Calculated properties

GaB4As5 in Imm2, (100) surface, 3.5 Å film; WC; ionization potential (IP) 5.43 eV
Cs3H2F in Immm, (001) surface, 13.0 Å film; SCAN+rVV10; ionization potential (IP) 3.16 eV
Ga5AlP4As2 in Cm, (010) surface, 5.8 Å film; r²SCAN; ionization potential (IP) 5.67 eV
monoclinic Zr4SnSe10 in C2/m, #12, sheet, thickness of 2 layers; r²SCAN+D3(BJ); ionization potential (IP) 6.07 eV
monoclinic Ca2AlGeAs in P21/m, #11, (010)-oriented surface, thickness t = 16.9 Å; PBEsol; ionization potential (IP) 3.69 eV
orthorhombic ordered GaP0.6Sb0.4 in Imm2, #44, (100)-oriented surface, thickness t = 8.1 Å; r²SCAN+D3(BJ); ionization potential (IP) 5.20 eV
Sn3S4Se2, neutral Sn vacancy (VSn) in a sheet, simulation box of 36 atoms; PBEsol (remark: doubtful); ionization potential (IP) 5.84 eV
orthorhombic Mg2ZnS2Se in Cmc21, #36, (110)-oriented surface, thickness t = 6.0 Å; PBEsol; ionization potential (IP) 6.31 eV
Mo2N3 in Cm, (010) surface, 17.1 Å film; HISS; ionization potential (IP) 4.27 eV
Hf2TiS2Se4 in C2/m, sheet, 1 layer; rVV10; ionization potential (IP) 5.67 eV
AgZn2BO4 in I-42m, (100) surface, 4.7 Å film; r²SCAN; ionization potential (IP) 6.48 eV
cubic Na2PdH6 in Fm-3m, #225, (111)-oriented surface, thickness t = 8.3 Å; r²SCAN-L; ionization potential (IP) 5.85 eV
orthorhombic ordered Mg0.5Cd0.5S in Pmc21, #26, (010)-oriented surface, thickness t = 14.1 Å; r²SCAN; ionization potential (IP) 6.64 eV
tetragonal CaGa2SiN4 in I-42m, #121, (100)-oriented surface, thickness t = 12.3 Å; r²SCAN+rVV10; ionization potential (IP) 5.59 eV
orthorhombic sodium metagallate in Pna21, #33, (010)-oriented surface, thickness t = 3.6 Å; r²SCAN+rVV10; ionization potential (IP) 5.59 eV
monoclinic ordered GaSe0.5S0.5 in Cm, #8, sheet, thickness of 2 layers; r²SCAN+D4 (remark: doubtful); ionization potential (IP) 5.82 eV
MgCdSSe in Pmn21, (100) surface, 10.4 Å film; sX-LDA; ionization potential (IP) 6.68 eV
trigonal CaZn2Bi2 in P-3m1, #164, (10-11)-oriented surface, thickness t = 10.4 Å; r²SCAN; ionization potential (IP) 4.02 eV
Hg2Zn3S4Se in I-4m2, (100) surface, 5.9 Å film; LDA; ionization potential (IP) 5.82 eV
triclinic Bi3Sb3S4Te5 in P1, #1, sheet, 1 monolayer; sX-LDA (remark: doubtful); ionization potential (IP) 5.67 eV
RbNaHg2Br6 in R-3, (11-20) surface, 10.7 Å film; r²SCAN+D3(BJ); ionization potential (IP) 7.13 eV
trigonal BaMnP2Se8 in P-3, #147, (10-10)-oriented surface, thickness t = 15.8 Å; HISS; ionization potential (IP) 6.42 eV
monoclinic Zn2WO4 in C2/c, #15, (001)-oriented surface, thickness t = 6.5 Å; WC (remark: doubtful: the cells may differ in a second way, such as a distortion that only some of them made, so their differences needn't come from the stated change); ionization potential (IP) 4.81 eV
In3Al2P4Sb in R3m, (11-20) surface, 6.2 Å film; r²SCAN; ionization potential (IP) 5.33 eV
orthorhombic Ge2Si in Cmc21, #36, (110)-oriented surface, hydrogen-terminated film, 11.8 Å thick; LDA; ionization potential (IP) 4.42 eV
orthorhombic RbCa2Cl5 in Immm, #71, (100)-oriented surface, thickness t = 4.2 Å; BLYP+D3(BJ); ionization potential (IP) 6.24 eV
Mo2SeTe3 in C2/m, sheet, 1 layer; r²SCAN (remark: doubtful); ionization potential (IP) 4.96 eV
HgZn3Se4 in P3m1, (11-20) surface, 8.1 Å film; r²SCAN; ionization potential (IP) 5.93 eV
tetragonal Cd2GeSe4 in I-42m, #121, (101)-oriented surface, thickness t = 21.0 Å; PBEsol; ionization potential (IP) 5.83 eV
antimony tritelluride, substitutional S impurity at the Te site (STe) (3-fold site) in a sheet, 1-in-36 replacement; HSE06 (remark: doubtful); ionization potential (IP) 5.36 eV
Mg2BN2Br, (010) film, approximately 10 Å thick, with Ga on the outermost B sites; HSE06; ionization potential (IP) 5.69 eV
hexagonal FrZnBi in P-6m2, #187, (11-20)-oriented surface, thickness t = 11.7 Å; PBEsol; ionization potential (IP) 3.46 eV